DFT results

Within harmonic transition-state theory on r2SCAN+rVV10//rev-vdW-DF2, the step in which adsorbed CH3C(CH2)C(CH2)(CH3)O and adsorbed O react to give adsorbed CH3C(CH2)(O)C(CH2)CH2 and adsorbed OH on Ru(10-11) (remark: the same calculation in rev-vdW-DF2 missed its lab check on barriers) is found to have a log10 of the forward reaction rate per site in s⁻¹ at unit coverages and 200 °C of -0.9, a log10 of the forward reaction rate per site in s⁻¹ at unit coverages and 300 °C of 1.6, a log10 of the forward reaction rate per site in s⁻¹ at unit coverages and 400 °C of 3.3 and a 300 °C reverse rate constant per site at unit coverages, log10(k/s⁻¹) of 1.3.
Within harmonic transition-state theory on rev-vdW-DF2, scission of surface-bound Al(CH3)F2 into surface-bound AlF2 and CH3 on Mo(111) (remark: this method missed its lab check on barriers) is found to have a log10 of the forward rate coefficient in s⁻¹ at 200 °C of 6.9, a log10 of the forward rate coefficient in s⁻¹ at 300 °C of 7.9, a log10 of the forward rate coefficient in s⁻¹ at 400 °C of 8.7, a 300 °C reverse rate constant per site at unit coverages, log10(k/s⁻¹) of 9.2 and a log10 of the reactive sticking probability at 300 °C of 0.0.